DFT results

Compound	Theory	Activation barrier from the adsorbed reactant [eV]
CH3NC(CH2)NCH2* → CH3NC(CH2)NCH* + H* on Ru(10-11)	RPBE//rev-vdW-DF2	0.55